Calculated properties

(110)-oriented Mg2MoO4 surface (Pbca) | r2SCAN+U | surface energy σ: 1.43 J/m^2
(111)-oriented Li2RhGa surface (F-43m) | r2SCAN | surface energy σ: 0.88 J/m^2
(10-2)-oriented Ba2GaGeP surface (P21/m) | r2SCAN | surface energy σ: 0.43 J/m^2
(11-26)-oriented Ni6ZnGa8 surface (R-3), no spin | r2SCAN | surface energy σ: 1.62 J/m^2